First-principles data

compound  space group  functional  remark  calculated electronic band gap [eV]
TaW2Mo  Pm, monoclinic  HSE06  -  0.00
Hf2ZrVN4  P4mm  r2SCAN  not the ground state  0.00